According to PBE, Ta<sub>2</sub>Re<sub>3</sub>O<sub>15</sub> (R-3m) has a mass density of 6.84 g/cm³, an energy relative to competing phases of 14 meV atom⁻¹, a cohesive energy (E<sub>coh</sub>) of 6.35 eV/atom and a Fermi-level density of states of 0.15 per eV per atom. At the r2SCAN+rVV10 level, Li<sub>2</sub>BeF<sub>4</sub> (Fd-3m) shows a mass density of 2.89 g/cm³, an energy relative to competing phases of 0 meV atom⁻¹ and a cohesive energy (E<sub>coh</sub>) of 4.86 eV/atom.